At the Boltzmann equation in the hybrid HSE06, with Al's mass set to 89 level, Al2 Mg1 P4 Si1 [Pmn2_1] (temperature: 300, grain: 20, mass of: Al, mass: 89.0) shows an average κL at room temperature (HSE06 BTE, one element's mass modified) of 27.35 W m⁻¹ K⁻¹, a lattice thermal conductivity along the most conductive direction at room temperature from the Boltzmann transport equation (HSE06, atomic mass of one element changed) of 29.44 W m⁻¹ K⁻¹, a smallest principal value of the HSE06 BTE lattice thermal conductivity tensor at room temperature with the mass of one element artificially altered of 26.05 W m⁻¹ K⁻¹, a ratio of maximum to minimum directional lattice thermal conductivity at room temperature from the Boltzmann transport equation with HSE06 and a modified atomic mass for one element of 1.13, a HSE06-BTE mean phonon thermal conductivity κph at room temperature with no isotope disorder and the mass of one element substituted of 27.49 W m⁻¹ K⁻¹ and an average phonon linewidth-to-frequency ratio at room temperature from the HSE06 Boltzmann transport equation with the mass of one element altered of 0.61 %.
According to Boltzmann equation in the hybrid HSE06, with Bi's mass set to 139, Bi2 O7 Ti2 [P2_1] (temperature: 300, mass of: Bi, mass: 139.0) has an average κL at room temperature (HSE06 BTE, one element's mass modified) of 1.44 W m⁻¹ K⁻¹, a lattice thermal conductivity along the most conductive direction at room temperature from the Boltzmann transport equation (HSE06, atomic mass of one element changed) of 1.90 W m⁻¹ K⁻¹, a smallest principal value of the HSE06 BTE lattice thermal conductivity tensor at room temperature with the mass of one element artificially altered of 1.17 W m⁻¹ K⁻¹, a ratio of maximum to minimum directional lattice thermal conductivity at room temperature from the Boltzmann transport equation with HSE06 and a modified atomic mass for one element of 1.62, a HSE06-BTE mean phonon thermal conductivity κph at room temperature with no isotope disorder and the mass of one element substituted of 1.44 W m⁻¹ K⁻¹ and an average phonon linewidth-to-frequency ratio at room temperature from the HSE06 Boltzmann transport equation with the mass of one element altered of 6.34 %.
According to Boltzmann equation in the hybrid HSE06, with In's mass set to 200, ordered In0.25Al0.75N [P-43m] (temperature: 300, mass of: In, mass: 200.0) has an average κL at room temperature (HSE06 BTE, one element's mass modified) of 95.14 W m⁻¹ K⁻¹, a lattice thermal conductivity along the most conductive direction at room temperature from the Boltzmann transport equation (HSE06, atomic mass of one element changed) of 95.14 W m⁻¹ K⁻¹, a smallest principal value of the HSE06 BTE lattice thermal conductivity tensor at room temperature with the mass of one element artificially altered of 95.14 W m⁻¹ K⁻¹, a ratio of maximum to minimum directional lattice thermal conductivity at room temperature from the Boltzmann transport equation with HSE06 and a modified atomic mass for one element of 1.00, a HSE06-BTE mean phonon thermal conductivity κph at room temperature with no isotope disorder and the mass of one element substituted of 95.70 W m⁻¹ K⁻¹ and an average phonon linewidth-to-frequency ratio at room temperature from the HSE06 Boltzmann transport equation with the mass of one element altered of 0.20 %.
According to Boltzmann equation in the hybrid HSE06, with Pd's mass set to 195, Bi1 La1 Pd1 [F-43m] (temperature: 300, mass of: Pd, mass: 195.0) has an average κL at room temperature (HSE06 BTE, one element's mass modified) of 2.61 W m⁻¹ K⁻¹, a lattice thermal conductivity along the most conductive direction at room temperature from the Boltzmann transport equation (HSE06, atomic mass of one element changed) of 2.61 W m⁻¹ K⁻¹, a smallest principal value of the HSE06 BTE lattice thermal conductivity tensor at room temperature with the mass of one element artificially altered of 2.61 W m⁻¹ K⁻¹, a ratio of maximum to minimum directional lattice thermal conductivity at room temperature from the Boltzmann transport equation with HSE06 and a modified atomic mass for one element of 1.00, a HSE06-BTE mean phonon thermal conductivity κph at room temperature with no isotope disorder and the mass of one element substituted of 2.65 W m⁻¹ K⁻¹ and an average phonon linewidth-to-frequency ratio at room temperature from the HSE06 Boltzmann transport equation with the mass of one element altered of 1.08 %.
At the Boltzmann equation in the hybrid HSE06, with Ni's mass set to 195 level, Ga1 In1 Ni2 Ta2 [P-4m2] (temperature: 300, mass of: Ni, mass: 195.0) shows an average κL at room temperature (HSE06 BTE, one element's mass modified) of 12.95 W m⁻¹ K⁻¹, a lattice thermal conductivity along the most conductive direction at room temperature from the Boltzmann transport equation (HSE06, atomic mass of one element changed) of 13.72 W m⁻¹ K⁻¹, a smallest principal value of the HSE06 BTE lattice thermal conductivity tensor at room temperature with the mass of one element artificially altered of 11.39 W m⁻¹ K⁻¹, a ratio of maximum to minimum directional lattice thermal conductivity at room temperature from the Boltzmann transport equation with HSE06 and a modified atomic mass for one element of 1.20, a HSE06-BTE mean phonon thermal conductivity κph at room temperature with no isotope disorder and the mass of one element substituted of 13.56 W m⁻¹ K⁻¹ and an average phonon linewidth-to-frequency ratio at room temperature from the HSE06 Boltzmann transport equation with the mass of one element altered of 0.50 %.
According to Boltzmann equation in the hybrid HSE06, with V's mass set to 180.9, Cu2 Li1 S4 V1 [P-42m] (temperature: 300, mass of: V, mass: 180.9) has an average κL at room temperature (HSE06 BTE, one element's mass modified) of 7.29 W m⁻¹ K⁻¹, a lattice thermal conductivity along the most conductive direction at room temperature from the Boltzmann transport equation (HSE06, atomic mass of one element changed) of 9.34 W m⁻¹ K⁻¹, a smallest principal value of the HSE06 BTE lattice thermal conductivity tensor at room temperature with the mass of one element artificially altered of 3.19 W m⁻¹ K⁻¹, a ratio of maximum to minimum directional lattice thermal conductivity at room temperature from the Boltzmann transport equation with HSE06 and a modified atomic mass for one element of 2.93, a HSE06-BTE mean phonon thermal conductivity κph at room temperature with no isotope disorder and the mass of one element substituted of 7.33 W m⁻¹ K⁻¹ and an average phonon linewidth-to-frequency ratio at room temperature from the HSE06 Boltzmann transport equation with the mass of one element altered of 2.12 %.
According to Boltzmann equation in the hybrid HSE06, with Al's mass set to 9, Al1 H1 Se1 [P4_2/mmc] (temperature: 300, grain: 20, mass of: Al, mass: 9.0) has an average κL at room temperature (HSE06 BTE, one element's mass modified) of 25.87 W m⁻¹ K⁻¹, a lattice thermal conductivity along the most conductive direction at room temperature from the Boltzmann transport equation (HSE06, atomic mass of one element changed) of 30.07 W m⁻¹ K⁻¹, a smallest principal value of the HSE06 BTE lattice thermal conductivity tensor at room temperature with the mass of one element artificially altered of 17.48 W m⁻¹ K⁻¹, a ratio of maximum to minimum directional lattice thermal conductivity at room temperature from the Boltzmann transport equation with HSE06 and a modified atomic mass for one element of 1.72, a HSE06-BTE mean phonon thermal conductivity κph at room temperature with no isotope disorder and the mass of one element substituted of 30.10 W m⁻¹ K⁻¹ and an average phonon linewidth-to-frequency ratio at room temperature from the HSE06 Boltzmann transport equation with the mass of one element altered of 1.18 %.
According to Boltzmann equation in the hybrid HSE06, with Tl's mass set to 39, Ba1 La1 O9 Si3 Tl1 [P-1] (temperature: 300, mass of: Tl, mass: 39.0) has an average κL at room temperature (HSE06 BTE, one element's mass modified) of 0.90 W m⁻¹ K⁻¹, a lattice thermal conductivity along the most conductive direction at room temperature from the Boltzmann transport equation (HSE06, atomic mass of one element changed) of 1.02 W m⁻¹ K⁻¹, a smallest principal value of the HSE06 BTE lattice thermal conductivity tensor at room temperature with the mass of one element artificially altered of 0.81 W m⁻¹ K⁻¹, a ratio of maximum to minimum directional lattice thermal conductivity at room temperature from the Boltzmann transport equation with HSE06 and a modified atomic mass for one element of 1.25, a HSE06-BTE mean phonon thermal conductivity κph at room temperature with no isotope disorder and the mass of one element substituted of 0.90 W m⁻¹ K⁻¹ and an average phonon linewidth-to-frequency ratio at room temperature from the HSE06 Boltzmann transport equation with the mass of one element altered of 4.49 %.
According to Boltzmann equation in the hybrid HSE06, with Hf's mass set to 118.7, Hf2 O9 Ta2 [P2/m] (temperature: 300, grain: 20, mass of: Hf, mass: 118.7) has an average κL at room temperature (HSE06 BTE, one element's mass modified) of 11.13 W m⁻¹ K⁻¹, a lattice thermal conductivity along the most conductive direction at room temperature from the Boltzmann transport equation (HSE06, atomic mass of one element changed) of 15.08 W m⁻¹ K⁻¹, a smallest principal value of the HSE06 BTE lattice thermal conductivity tensor at room temperature with the mass of one element artificially altered of 5.26 W m⁻¹ K⁻¹, a ratio of maximum to minimum directional lattice thermal conductivity at room temperature from the Boltzmann transport equation with HSE06 and a modified atomic mass for one element of 2.87, a HSE06-BTE mean phonon thermal conductivity κph at room temperature with no isotope disorder and the mass of one element substituted of 11.15 W m⁻¹ K⁻¹ and an average phonon linewidth-to-frequency ratio at room temperature from the HSE06 Boltzmann transport equation with the mass of one element altered of 1.90 %.
At the Boltzmann equation in the hybrid HSE06, with Mg's mass set to 4 level, rock-salt MgS [Fm-3m] (temperature: 300, mass of: Mg, mass: 4.0) shows an average κL at room temperature (HSE06 BTE, one element's mass modified) of 33.61 W m⁻¹ K⁻¹, a lattice thermal conductivity along the most conductive direction at room temperature from the Boltzmann transport equation (HSE06, atomic mass of one element changed) of 33.61 W m⁻¹ K⁻¹, a smallest principal value of the HSE06 BTE lattice thermal conductivity tensor at room temperature with the mass of one element artificially altered of 33.61 W m⁻¹ K⁻¹, a ratio of maximum to minimum directional lattice thermal conductivity at room temperature from the Boltzmann transport equation with HSE06 and a modified atomic mass for one element of 1.00, a HSE06-BTE mean phonon thermal conductivity κph at room temperature with no isotope disorder and the mass of one element substituted of 35.61 W m⁻¹ K⁻¹ and an average phonon linewidth-to-frequency ratio at room temperature from the HSE06 Boltzmann transport equation with the mass of one element altered of 2.89 %.
At the Boltzmann equation in the hybrid HSE06, with Al's mass set to 69.7 level, Al1 As1 O8 Ti2 [C222] (temperature: 300, mass of: Al, mass: 69.7) shows an average κL at room temperature (HSE06 BTE, one element's mass modified) of 16.42 W m⁻¹ K⁻¹, a lattice thermal conductivity along the most conductive direction at room temperature from the Boltzmann transport equation (HSE06, atomic mass of one element changed) of 16.99 W m⁻¹ K⁻¹, a smallest principal value of the HSE06 BTE lattice thermal conductivity tensor at room temperature with the mass of one element artificially altered of 16.10 W m⁻¹ K⁻¹, a ratio of maximum to minimum directional lattice thermal conductivity at room temperature from the Boltzmann transport equation with HSE06 and a modified atomic mass for one element of 1.06, a HSE06-BTE mean phonon thermal conductivity κph at room temperature with no isotope disorder and the mass of one element substituted of 16.47 W m⁻¹ K⁻¹ and an average phonon linewidth-to-frequency ratio at room temperature from the HSE06 Boltzmann transport equation with the mass of one element altered of 1.32 %.
At the Boltzmann equation in the hybrid HSE06, with Rb's mass set to 39 level, Ca2 Mo2 O12 Rb3 V1 [C2/c] (temperature: 300, mass of: Rb, mass: 39.0) shows an average κL at room temperature (HSE06 BTE, one element's mass modified) of 0.68 W m⁻¹ K⁻¹, a lattice thermal conductivity along the most conductive direction at room temperature from the Boltzmann transport equation (HSE06, atomic mass of one element changed) of 0.75 W m⁻¹ K⁻¹, a smallest principal value of the HSE06 BTE lattice thermal conductivity tensor at room temperature with the mass of one element artificially altered of 0.63 W m⁻¹ K⁻¹, a ratio of maximum to minimum directional lattice thermal conductivity at room temperature from the Boltzmann transport equation with HSE06 and a modified atomic mass for one element of 1.18, a HSE06-BTE mean phonon thermal conductivity κph at room temperature with no isotope disorder and the mass of one element substituted of 0.68 W m⁻¹ K⁻¹ and an average phonon linewidth-to-frequency ratio at room temperature from the HSE06 Boltzmann transport equation with the mass of one element altered of 7.70 %.
According to Boltzmann equation in the hybrid HSE06, with Co's mass set to 102.9, Co2O3 [Pbcn] (temperature: 300, mass of: Co, mass: 102.9) has an average κL at room temperature (HSE06 BTE, one element's mass modified) of 61.03 W m⁻¹ K⁻¹, a lattice thermal conductivity along the most conductive direction at room temperature from the Boltzmann transport equation (HSE06, atomic mass of one element changed) of 67.10 W m⁻¹ K⁻¹, a smallest principal value of the HSE06 BTE lattice thermal conductivity tensor at room temperature with the mass of one element artificially altered of 48.99 W m⁻¹ K⁻¹, a ratio of maximum to minimum directional lattice thermal conductivity at room temperature from the Boltzmann transport equation with HSE06 and a modified atomic mass for one element of 1.37, a HSE06-BTE mean phonon thermal conductivity κph at room temperature with no isotope disorder and the mass of one element substituted of 61.18 W m⁻¹ K⁻¹ and an average phonon linewidth-to-frequency ratio at room temperature from the HSE06 Boltzmann transport equation with the mass of one element altered of 0.37 %.
At the Boltzmann equation in the hybrid HSE06, with Al's mass set to 70 level, delafossite CuAlO2 [R-3m] (temperature: 300, mass of: Al, mass: 70.0) shows an average κL at room temperature (HSE06 BTE, one element's mass modified) of 47.32 W m⁻¹ K⁻¹, a lattice thermal conductivity along the most conductive direction at room temperature from the Boltzmann transport equation (HSE06, atomic mass of one element changed) of 63.70 W m⁻¹ K⁻¹, a smallest principal value of the HSE06 BTE lattice thermal conductivity tensor at room temperature with the mass of one element artificially altered of 39.12 W m⁻¹ K⁻¹, a ratio of maximum to minimum directional lattice thermal conductivity at room temperature from the Boltzmann transport equation with HSE06 and a modified atomic mass for one element of 1.63, a HSE06-BTE mean phonon thermal conductivity κph at room temperature with no isotope disorder and the mass of one element substituted of 48.00 W m⁻¹ K⁻¹ and an average phonon linewidth-to-frequency ratio at room temperature from the HSE06 Boltzmann transport equation with the mass of one element altered of 1.12 %.
According to Boltzmann equation in the hybrid HSE06, with Ag's mass set to 197, Cs2AgNiO4 [Amm2] (temperature: 300, mass of: Ag, mass: 197.0) (remark: without scattering by spins) has an average κL at room temperature (HSE06 BTE, one element's mass modified) of 2.11 W m⁻¹ K⁻¹, a lattice thermal conductivity along the most conductive direction at room temperature from the Boltzmann transport equation (HSE06, atomic mass of one element changed) of 4.93 W m⁻¹ K⁻¹, a smallest principal value of the HSE06 BTE lattice thermal conductivity tensor at room temperature with the mass of one element artificially altered of 0.56 W m⁻¹ K⁻¹, a ratio of maximum to minimum directional lattice thermal conductivity at room temperature from the Boltzmann transport equation with HSE06 and a modified atomic mass for one element of 8.76, a HSE06-BTE mean phonon thermal conductivity κph at room temperature with no isotope disorder and the mass of one element substituted of 2.15 W m⁻¹ K⁻¹ and a HSE06 phonon BTE thermal conductivity in the a direction at room temperature with a modified mass for one atomic species of 0.83 W m⁻¹ K⁻¹.
According to Boltzmann equation in the hybrid HSE06, with Rb's mass set to 39.1, In2 P3 Rb1 Zn1 [P4_2/mmc] (temperature: 300, mass of: Rb, mass: 39.1) has an average κL at room temperature (HSE06 BTE, one element's mass modified) of 0.98 W m⁻¹ K⁻¹, a lattice thermal conductivity along the most conductive direction at room temperature from the Boltzmann transport equation (HSE06, atomic mass of one element changed) of 1.09 W m⁻¹ K⁻¹, a smallest principal value of the HSE06 BTE lattice thermal conductivity tensor at room temperature with the mass of one element artificially altered of 0.93 W m⁻¹ K⁻¹, a ratio of maximum to minimum directional lattice thermal conductivity at room temperature from the Boltzmann transport equation with HSE06 and a modified atomic mass for one element of 1.18, a HSE06-BTE mean phonon thermal conductivity κph at room temperature with no isotope disorder and the mass of one element substituted of 0.99 W m⁻¹ K⁻¹ and an average phonon linewidth-to-frequency ratio at room temperature from the HSE06 Boltzmann transport equation with the mass of one element altered of 7.40 %.